Calculated properties

Task: estimate the r2SCAN+rVV10 result for Mg$_{3}$BiSb(11$\bar{2}$0) surface in #156.
Answer: γ$_{surf}$ 0.67 J/m^2

Q: What does r2SCAN give for the (20-23) surface of Cr2AlC MAX phase in P63/mmc?
A: The γ$_{surf}$ is 2.16 J/m^2.

Task: estimate the r2SCAN result for Co$_{6}$Si$_{2}$B(11$\bar{2}$0) surface in #189.
Answer: γ$_{surf}$ 2.33 J/m^2

Task: estimate the r2SCAN result for the (100) surface of Ca6Al7O16 in I-43d.
Answer: γ$_{surf}$ 1.06 J/m^2

Q: What does r2SCAN+rVV10 give for the (11-1) surface of Na2Sn2Se3 in P21/c (remark: perhaps lowered by a distortion)?
A: The γ$_{surf}$ is 0.41 J/m^2.

Q: What does r2SCAN give for AgHf$_{14}$ZrO$_{32}$(100) surface in #1?
A: The γ$_{surf}$ is 1.50 J/m^2.

Task: estimate the r2SCAN result for Ta$_{2}$MoIr(201) surface in #131.
Answer: γ$_{surf}$ 3.00 J/m^2

Task: estimate the r2SCAN result for the (010) surface of Bi3Ta12O32(AsO4) in Cm.
Answer: γ$_{surf}$ 1.02 J/m^2

Q: What does PBEsol give for ordered TiGe$_{1.5}$Si$_{0.5}$(001) surface in #51?
A: The γ$_{surf}$ is 1.33 J/m^2.

Q: What does r2SCAN+rVV10 give for Ni$_{7}$PtSi$_{8}$(11$\bar{2}$) surface in #2 (spin-paired calculation)?
A: The γ$_{surf}$ is 2.05 J/m^2.

Q: What does r2SCAN give for ordered Hg$_{0.25}$Zn$_{0.75}$Te(110) surface in #31?
A: The γ$_{surf}$ is 0.22 J/m^2.

Q: What does r2SCAN give for the (110) surface of NaCa23Sn4O32 in Cmmm?
A: The γ$_{surf}$ is 0.76 J/m^2.